RuO4 adsorbed on the β-Si3N4(0001) surface bearing 6.0 F and 6.0 NH groups per nm², molecular adsorption, coverage 0.67 nm⁻² by r2SCAN+rVV10 (remark: the gap nearly closes, so it's sensitive to the cell and method) → net charge of the adsorbed species by Bader partitioning -0.01 e, change in vacuum level on adsorption -0.06 eV